AgCrTeO6 (space group Cc); r²SCAN; volume 12.0 Å³ per atom
Nd₂BC (space group C2/m, #12); r2SCAN+rVV10; volume 21.7 Å³ per atom